Computed values

Y₃MgN (Pm3̄m, No. 221) was studied in r2SCAN, where its magnetic moment equals 0.00 μB/atom. Within PBE0, scheelite-type hafnium germanate is found to have a magnetic moment of 0.00 μB/atom. MgCdZn₂Se₄ (I4̄2m, No. 121) (temperature: 300) was studied in HSE06, where its lattice thermal conductivity along the most conductive direction at 300 K from the Boltzmann transport equation with HSE06 equals 8.06 W/mK, its isotopically pure mean κL at 300 K (HSE06, BTE) equals 8.23 W/mK, its relative contribution of four-phonon processes to the scattering of heat-carrying modes at 300 K, from the Boltzmann transport equation with HSE06 equals 14.9 %, its thermal-conductivity-weighted median phonon mean free path at 300 K from HSE06 BTE calculations equals 121.5 nm, its a-axis lattice thermal conductivity at 300 K (BTE, HSE06) equals 8.06 W/mK and its BTE-calculated LTC along the b axis at 300 K using HSE06 equals 8.06 W/mK. BaHf(PO₄)₂ (C2/m, No. 12) was studied in r2SCAN, where its minimum Grüneisen parameter of zone-center modes above 50 cm⁻¹ equals -3.45, its mode Grüneisen parameter of the highest-frequency zone-center phonon equals 0.19, its slope of wavenumber versus pressure for the highest mode at the Brillouin zone centre equals 4.13 cm⁻¹ per GPa, its highest Γ-point phonon frequency without LO–TO splitting equals 1201 cm^-1, its pressure coefficient of the highest-frequency Raman-active mode equals 4.13 cm⁻¹ per GPa and its bulk modulus under hydrostatic pressure equals 54 GPa. Rb₃ThF₇ (Cm, No. 8) was studied in r2SCAN, where its heat of formation equals -3.68 eV/atom. The (100) surface of CaSnO3 (Pnma) was studied in r2SCAN, where its E_surf equals 1.49 J/m^2. SrSn3Se4 (R-3m) was studied in optB86b-vdW, where its calculated Eg^dir equals 0.17 eV. A15 Nb₃Pt (Pm3̄n, No. 223) was studied in r2SCAN, where its heat of formation equals -0.46 eV/atom. Zn₂SiSe₄ (I4̄, No. 82) (temperature: 300) was studied in r2SCAN+rVV10, where its κph ∥ c (300 K, BTE, r2SCAN) equals 6.31 W/mK. CaPb₂O₃ (Pnma, No. 62) was studied in perturbation theory (r2SCAN), where its clamped-ion permittivity ε∞ used for AMSET transport calculations equals 5.1. Within r2SCAN, half-Heusler LiAlSi is found to have a calculated band-gap energy of 0.31 eV. Within HSE06, AgCdAlTe₃ (Cm, No. 8) is found to have a calculated band-gap energy of 1.29 eV. Within r2SCAN, Ta₂Os₆B (Fm3̄m, No. 225) is found to have a heat of formation of -0.28 eV/atom. Within r2SCAN, NaTc₃As₂ (C2/m, No. 12) is found to have a calculated band-gap energy of 0.00 eV. Ti₃C₂N (Immm, No. 71) was studied in r2SCAN, where its 300 K resistivity of 8-nm-wide square nanowires calculated with the r²SCAN functional equals 18.8 uOhm cm. Ag2CdSiTe4 (I-42m) was studied in AMSET without the carriers' screening of phonons (r2SCAN's bands fitted to HSE06's, with spin-orbit coupling), where its polar optical phonon (POP) fraction of intrinsic hole scattering at 600 K equals 94 %, its best-to-worst-axis S²σ ratio at 600 K from AMSET, at the hole concentration that maximises the best-axis S²σ equals 1.1, its p-type PF_max (AMSET, best axis, 600 K) equals 15.0 μW/(cm K²), its hole conductivity σp from AMSET (10¹⁹ holes/cm³, 600 K) equals 52 S/cm and its μp from AMSET at 600 K and 10¹⁹ holes/cm³ equals 33 cm²/(V s). Within G₀W₀@r2SCAN, AgZnInSe₃ (Cm, No. 8) is found to have a G0W0 Fermi surface complexity factor for holes of 4.4, a G0W0 hole effective mass along the lightest direction of 0.26 m_0, an assured Fermi surface complexity factor for holes from G0W0 of 3.4 and an assured hole density-of-states effective mass (G0W0) of 1.26 m_0. Within r2SCAN's bands fitted to HSE06's (with spin-orbit coupling), ordered ZnSe₀.₂S₀.₈ (I4̄, No. 82) (temperature: 900, bands: hse06, carriers: electrons, doping: 19) is found to have a HSE06 band gap of the underlying bands, including spin–orbit coupling of 3.00 eV. AsTeS3 (P21/m) was studied in r2SCAN+rVV10, with independent particles, where its imaginary part of the film's refractive index at 193 nm equals 1.69 and its n_film(193 nm) equals 1.63. Within r2SCAN, RbCu2VS4 (Ama2) is found to have a heat of formation of -0.99 eV/atom. Within r2SCAN, the (100) surface of ThRu2Al10 (Cmcm) is found to have an E_surf of 1.41 J/m^2. Sr₂Bi₂Te₅ (P3̄m1, No. 164) (temperature: 600, bands: hse06, carriers: electrons, doping: 19) was studied in strained cells' levels (r2SCAN, without spin-orbit coupling), where its conduction-band deformation potential equals 3.2 eV. ZrOS (P213) was studied in r2SCANh, where its calculated Eg^dir equals 4.20 eV, its calculated band gap in the presence of spin-orbit coupling equals 3.46 eV, its ρ_calc equals 4.96 g cm⁻³ and its energy above the lowest-energy combination of other phases equals -30 meV per atom. In the lab, it shows a density of 4.87 g/cm³ (cubic). Ni3Mo2O8(TeO3) (C2/m) was studied in derived from displacements and Berry phases for the dielectric response (r2SCAN), where its average polar-mode frequency ⟨ω⟩ equals 253 cm^-1.